Cs2HgSiTe4 (space group I-42m); r2SCAN+rVV10; volume per atom 38 Å³/atom
SrGeP2 (space group I-42d); r2SCAN+rVV10; mass density 3.86 g/cm3; E_coh per atom 3.96 eV atom⁻¹
VSCl (space group I41md); DFT-r2SCAN; volume per atom 20 Å³/atom
KLaBiFeO6 (space group C2/c), double counting: following, kelvin: 600; PBEsol+DMFT at 600 K; relative DMFT spectral weight of the magnetic ions at the poorer gap edge (taken as 0 for no gap or a gap set by a wide band) 1 %